clean Cu(111) surface, reaction [C4H9S]* + HfCp(NMe2)3 → NMe2* + [C4H9S]Hf(C5H5)(NMe2)2* (HfCp(NMe2)3 = (cyclopentadienyl)tris(dimethylamido)hafnium) at a full inhibitor layer of diethyl sulfide (bound by Et2S → C4H9S* + ½ H2; 2.7 per nm²), less one molecule per cell,, 1.48 nm² supercell, gas pressure 10 Pa / transition-state theory on r²SCAN+rVV10 (remark: not checked against measurements; an unconfirmed saddle; the product can fall back, so it assumes a further step that takes 1 s; with estimated vibrations) / log10 of the net rate per site in s⁻¹, ignoring competing reactions (150 °C): -18.2 / log10 of the net rate per site in s⁻¹, ignoring competing reactions (250 °C): -17.7 / log10 of the net rate per site in s⁻¹, ignoring competing reactions (350 °C): -17.3
gas-phase dissociation AsH(tBu)⁻ → AsH + tBu⁻ / ωB97M-V//ωB97X-D3(BJ) (remark: not checked against measurements) / dissociation energy at 0 K: 3.44 eV
gaseous AuMe3(PH3) / PBE0-D3(BJ) / shortest Au-C distance (centre to ligand): 2.054 Å / longest Au-C distance (centre to ligand): 2.118 Å / Au-P distance (centre to ligand): 2.320 Å / intrinsic atomic orbital charge on the central Au: 0.92 e / Bader charge on the central Au: 0.33 e
PdSn4 [Ccce], geometry optimized at the r²SCAN level, axis convention c < a < b / r²SCAN + Boltzmann transport with a constant mean free path (remark: this method missed its lab check; the mean Hall coefficient's sign depends on the scattering that is assumed; the bands' parts of the mean Hall coefficient nearly cancel, so unequal scattering could change even its sign) / ordinary weak-field Hall coefficient at 295 K (negative if electron-like) (field along a): -3.25 ×10⁻¹⁰ m³/C / ordinary weak-field Hall coefficient at 295 K (negative if electron-like) (field along b): 1.83 ×10⁻¹⁰ m³/C / ordinary weak-field Hall coefficient at 295 K (negative if electron-like) (field along c): -1.51 ×10⁻¹⁰ m³/C / ordinary weak-field Hall coefficient at 295 K (negative if electron-like) (averaged over directions): -0.977 ×10⁻¹⁰ m³/C